First-principles data

- amorphous-phase InGaZnO4, O atom (neighbours Ga at 1.85 Å (which has 4 O), Ga at 1.96 Å (5 O), In at 2.16 Å (5 O)), pristine, quenched model 1, 1 eV broadening, energies calibrated against the measured ZnO peak: r2SCAN with half a core hole (remark: such values missed their lab check; a learned potential made the glass) onset of the O K-edge absorption (where the cross-section reaches 0.25 Mb) 532.53 eV, centroid of the O K-edge absorption (over 528 to 548 eV) 538.84 eV, peak energy of the O K-edge absorption (1st of 2 peaks) 535.3 eV, peak energy of the O K-edge absorption (2nd of 2 peaks) 543.5 eV